Computed values

mBEEF gives Fe₄Ni₃ in I4/mmm an electronic density of states near the Fermi level (within about 0.2 eV) of 0.962 states/eV per atom, a degree of spin polarisation around EF of -71.50 % and a maximum local spin moment of 2.850 μ_B.
WC predicts that BaFeO₆ScSr in F4̄3m has a maximum local spin moment of 2.201 μ_B.